Calculated properties

| compound | space group | case | theory | lowest optical phonon at the zone centre (negative if imaginary) [cm⁻¹] |
|---|---|---|---|---|
| Zr3S5Se | Cm | on the lattice of Sn3S5Se | rVV10 | 58.37 |